First-principles data

Within HSE06, P(i) in bixbyite In2O3 in No. 206 (in the q = +5 charge state) (remark: rough, as an atom is too loosely held to be harmonic) is found to have a P self-force constant along the softest principal axis of 57.4 eV/Å², an on-site force constant of P along the intermediate principal axis of 63.4 eV/Å² and an on-site force constant of P along the stiffest direction of 68.2 eV/Å².
P(i) in wurtzite AlN in No. 186 (in the q = +5 charge state) was studied in r2SCAN (remark: its structure depends on the supercell's size), where its P self-force constant along the softest principal axis equals 38.6 eV/Å², its on-site force constant of P along the intermediate principal axis equals 41.3 eV/Å² and its on-site force constant of P along the stiffest direction equals 52.6 eV/Å².